the gas-phase dissociative ionization e⁻ + SiH2(tBu) → SiH2 + tBu⁺ + 2 e⁻ was studied in PBE0-D3(BJ)//ωB97X-D3(BJ) (remark: not checked against measurements), where its Eth (thermochemical, 0 K) equals 9.17 eV.
Within ωB97M-V//ωB97X-D3(BJ), ion-pair production in the gas phase (e + HfClBr3 → HfClBr2⁺ + Br⁻ + e) (remark: not checked against measurements) is found to have an Eth (thermochemical, 0 K) of 8.87 eV.
the gas-phase dissociative electron attachment e⁻ + CH2F2 → CH2F⁻ + F was studied in B2GP-PLYP-D3(BJ)//ωB97X-D3(BJ) (remark: not checked against measurements), where its Eth (thermochemical, 0 K) equals 4.91 eV.
the gas-phase EI fragmentation pathway AsOBr + e⁻ → AsBr + O⁺ + 2e⁻ was studied in PBE0-D3(BJ)//ωB97X-D3(BJ) (remark: not checked against measurements), where its Eth (thermochemical, 0 K) equals 18.75 eV.
the gas-phase dissociative ionization e⁻ + Zr(OMe)4(NH3) → Zr(OMe)4 + NH3⁺ + 2 e⁻ was studied in PBE0-D3(BJ)//ωB97X-D3(BJ) (remark: not checked against measurements), where its Eth (thermochemical, 0 K) equals 10.51 eV.
the gas-phase electron-impact ion-pair formation FNO2 + e⁻ → FNO⁺ (weakly bound complex) + O⁻ + e⁻ was studied in CCSD(T)//ωB97X-D3(BJ) (remark: not checked against measurements), where its Eth (thermochemical, 0 K) equals 13.02 eV.
Within r2SCAN-D4//ωB97X-D3(BJ), the gas-phase dissociative electron attachment e⁻ + CI4 → CI3⁻ + I (remark: not checked against measurements) is found to have an Eth (thermochemical, 0 K) of -1.08 eV.
Within PBE0-D3(BJ)//ωB97X-D3(BJ), the gas-phase dissociative ionization e⁻ + Te(OH)(OMe) → Te(OMe)⁺ + OH + 2 e⁻ (remark: not checked against measurements) is found to have an Eth (thermochemical, 0 K) of 11.06 eV.
Within r2SCAN-D4//ωB97X-D3(BJ), gas-phase negative ion formation via e⁻ + ZrF(OH)2 → Zr(OH)2 + F⁻ (remark: not checked against measurements; a ground state's spin is unsure) is found to have an Eth (thermochemical, 0 K) of 3.65 eV.
Within CCSD(T)//ωB97X-D3(BJ), ion-pair production in the gas phase (e + BF(OH2) → B(OH2)⁺ + F⁻ + e) (remark: not checked against measurements; the neutral has a lower form) is found to have an Eth (thermochemical, 0 K) of 10.46 eV.
Within r2SCAN-D4//ωB97X-D3(BJ), the gas-phase dissociative electron attachment e⁻ + PbCl3 → PbCl2⁻ + Cl (remark: not checked against measurements) is found to have an Eth (thermochemical, 0 K) of -0.52 eV.
the polar dissociation of an isolated SnF3(OH) molecule to SnF3⁺ and OH⁻ by electron impact was studied in CCSD(T)//ωB97X-D3(BJ) (remark: not checked against measurements), where its Eth (thermochemical, 0 K) equals 12.09 eV.
the gas-phase dissociative ionization e⁻ + InF3(NCMe) → InF2(NCMe) + F⁺ + 2 e⁻ (NCMe: acetonitrile) was studied in B2GP-PLYP-D3(BJ)//ωB97X-D3(BJ) (remark: not checked against measurements), where its Eth (thermochemical, 0 K) equals 22.15 eV.
the gas-phase dissociative electron attachment e⁻ + GaH2(NEtMe) → GaH2⁻ + NEtMe was studied in r2SCAN-D4//ωB97X-D3(BJ) (remark: not checked against measurements), where its Eth (thermochemical, 0 K) equals 2.08 eV.
Within B2GP-PLYP-D3(BJ)//ωB97X-D3(BJ), the gas-phase dissociative ionization e⁻ + CrO2H(OiPr) → CrO2H⁺ (rearranged) + OiPr + 2 e⁻ (remark: not checked against measurements; the double hybrid and the other functionals disagree; spin-contaminated) is found to have an Eth (thermochemical, 0 K) of 12.70 eV.
Within B2GP-PLYP-D3(BJ)//ωB97X-D3(BJ), the gas-phase dissociative electron attachment e⁻ + SrH2 → SrH⁻ + H (remark: not checked against measurements) is found to have an Eth (thermochemical, 0 K) of 1.47 eV.